First-principles data

Calculations on tetragonal As4CdSi2Zn (I-42m, tetragonal) with r2SCAN+rVV10 yield a density of 4.93 g/cm³ and a cohesive energy of 3.26 eV/atom.
With r2SCAN, we obtain for Ba3Co(CN)3 (R-3c) a density of 4.40 g/cm³, an energy above competing phases of 88 meV/atom and a cohesive energy of 5.45 eV/atom.
With r2SCAN, we obtain for trigonal Ca2H8RbRh (P-3m1, trigonal) a density of 2.40 g/cm³, an energy above competing phases of 31 meV/atom and a cohesive energy of 2.94 eV/atom.
Calculations on tetragonal PbSb2Sr (P4/mmm, tetragonal) with PBEsol yield a density of 7.72 g/cm³ and a states at Fermi level of 0.56 per eV per atom.
Calculations on cubic Ba3F12Li4Sr (Im-3m, cubic) with r2SCAN yield a density of 5.12 g/cm³, an energy above competing phases of 16 meV/atom and a cohesive energy of 5.02 eV/atom.
With r2SCAN, we obtain for orthorhombic AuNaS2 (Amm2, orthorhombic) a density of 5.08 g/cm³, an energy above competing phases of 67 meV/atom and a cohesive energy of 3.16 eV/atom.
Calculations on cubic NbTe4Tl3 (I-43m, cubic) with r2SCAN yield a density of 6.84 g/cm³, an energy above competing phases of 0 meV/atom and a cohesive energy of 3.14 eV/atom.
With r2SCAN, we obtain for KCuS (Pnma) a density of 2.54 g/cm³, an energy above competing phases of -7 meV/atom and a cohesive energy of 3.43 eV/atom.
Calculations on cubic F6GaK2Li (Fm-3m, cubic) with r2SCAN yield a density of 3.59 g/cm³, an energy above competing phases of -33 meV/atom and a cohesive energy of 4.26 eV/atom.
Calculations on SnRe2O9 (C2/c) with r2SCAN yield a density of 5.54 g/cm³, an energy above competing phases of 33 meV/atom and a cohesive energy of 5.32 eV/atom.
Calculations on LiAg6In (Fm-3m) with r2SCAN yield a density of 9.12 g/cm³, an energy above competing phases of 17 meV/atom, a cohesive energy of 2.74 eV/atom and a states at Fermi level of 0.21 per eV per atom.
Calculations on monoclinic Na2NiP2 (P21/c, monoclinic) with r2SCAN yield a density of 3.40 g/cm³, a cohesive energy of 3.20 eV/atom and a states at Fermi level of 0.061 per eV per atom.
With r2SCAN, we obtain for trigonal Bi2FSnTe2 (P-3m1, trigonal) a density of 7.09 g/cm³, an energy above competing phases of 118 meV/atom and a cohesive energy of 2.85 eV/atom.
With rev-vdW-DF2, we obtain for trigonal Cl4Dy2MgO2 (P-3m1, trigonal) a density of 4.71 g/cm³.
With r2SCAN+rVV10, we obtain for monoclinic BiSbSe2Te (P21/m, monoclinic) a density of 6.80 g/cm³, an energy above competing phases of 42 meV/atom and a cohesive energy of 2.93 eV/atom.
With r2SCAN, we obtain for triclinic AuCsH2O2 (P1, triclinic) a density of 5.09 g/cm³, an energy above competing phases of 50 meV/atom and a cohesive energy of 3.43 eV/atom.
With r2SCAN+rVV10, we obtain for orthorhombic K2S4W (Pnma, orthorhombic) a density of 3.36 g/cm³, an energy above competing phases of -94 meV/atom and a cohesive energy of 4.36 eV/atom.
Calculations on Ba6Ti5GeO18 (Amm2) with r2SCAN+rVV10 yield a density of 6.23 g/cm³, an energy above competing phases of 19 meV/atom and a cohesive energy of 6.42 eV/atom.
Calculations on tetragonal PbSbTe (P4/nmm, tetragonal) (non-spin-polarized) with r2SCAN+rVV10 yield a density of 7.90 g/cm³, a cohesive energy of 2.97 eV/atom and a states at Fermi level of 0.358 per eV per atom.
Calculations on tetragonal As3NdNi4 (P4/mmm, tetragonal) with r2SCAN yield a density of 8.17 g/cm³, an energy above competing phases of 56 meV/atom and a states at Fermi level of 0.63 per eV per atom.
With r2SCAN, we obtain for orthorhombic AlCY (Cmcm, orthorhombic) a density of 3.95 g/cm³, an energy above competing phases of 187 meV/atom, a cohesive energy of 5.44 eV/atom and a states at Fermi level of 0.19 per eV per atom.
Calculations on hexagonal Ge3La5N (P63/mcm, hexagonal) with r2SCAN+rVV10 yield a density of 6.50 g/cm³, a cohesive energy of 5.33 eV/atom and a states at Fermi level of 0.141 per eV per atom.
Experimentally, GaSe (phase not stated) has a density of 5.03 g/cm³ (298 K). Calculations on trigonal GaSe (P-3m1, trigonal) with r2SCAN+rVV10 yield a density of 5.02 g/cm³, an energy above competing phases of 6 meV/atom and a cohesive energy of 3.54 eV/atom.
As measured, O3Ti2 (R-3c) has a cohesive energy of 6.641 eV per atom (heats of formation). As measured, O3Ti2 (hexagonal, R-3c) has a density of 4.6 g/cm³ (theoretical density). Calculations on monoclinic O3Ti2 (C2/m, monoclinic) with r2SCAN+rVV10 yield a density of 4.55 g/cm³, an energy above competing phases of 47 meV/atom, a cohesive energy of 6.87 eV/atom and a states at Fermi level of 0.19 per eV per atom.